Simulation summary

* one Rh atom on free-standing graphene with a divacancy whose 4 rim atoms are replaced by N, where it lands: r²SCAN+rVV10 (remark: the spin state depends on the k-mesh) Hirshfeld spin moment of Rh 0.00 μB, spin moment of the whole cell (N↑ − N↓) 0 μB